{"compound": "ordered Sr₀.₃₇₅Ca₀.₆₂₅", "space_group": "R3̄m", "method": "r2SCAN+SOC", "cell volume per atom [Å3/atom]": 47.8}
{"compound": "K₃RbCu₂Au₂Cl₄Br₈", "space_group": "P4̄m2", "method": "PBEsol", "cell volume per atom [Å3/atom]": 28.5}